Calculated properties

InGaZnO₄ (amorphous, low density, 5.53 g/cm³), O atom (neighbours Zn at 1.96 Å (which has 4 O), Zn at 2.05 Å (4 O), In at 2.19 Å (6 O), In at 2.51 Å (5 O); 3.38 Å from the defect) at an O vacancy (charge +1; the missing O was bonded to 3 In; nearest metals In at 1.9 Å, In at 2.0 Å, In at 2.6 Å, Ga at 2.9 Å and In at 3.1 Å)
functional: HSE06 on r²SCAN geometries
remark: a learned potential made the glass; this form is never the stable one in HSE06
s-like net spin within the atom's PAW radius: 0.008 electrons
on-site p spin magnetisation within the PAW radius: 0.071 electrons